At the DFT (r2SCAN) level, ordered Ga0.5Al0.5N [P3m1] shows an atomic volume of 10.9 A^3/atom.

At the EAM (force field) level, Ti3Mo [Imma] (remark: doubtful: it relaxed to a cell whose proportions differ from the given one's by over 8%) shows an atomic volume of 17.1 A^3/atom.

According to DFT-PBEsol, Y2S2Te [Immm] has an atomic volume of 29.2 A^3/atom.

According to DFT-PBEsol, In3AlP3Sb [R3m] has an atomic volume of 26.2 A^3/atom.

At the OFR2 level, RbMoTeO6 [P312] (-0.5% uniaxial strain along [0001]) shows an atomic volume of 16.6 A^3/atom.

According to PET-OMat-S (machine-learned potential), Fe4Al3 [I4/mmm] (+1.5% uniaxial strain along [001]) has an atomic volume of 12.6 A^3/atom.

At the DFT-PBEsol level, Mg6ZnO7 [R-3m] (at 8 GPa) shows an atomic volume of 9.0 A^3/atom.

According to OFR2, Fr2LuAgI6 [Fm-3m] has an atomic volume of 41.4 A^3/atom.